Simulation summary

Within r²SCAN+rVV10, the ordered Mg0.8Zn0.2O(151) surface in C2/m is found to have a surface energy γ of 1.2 J m⁻².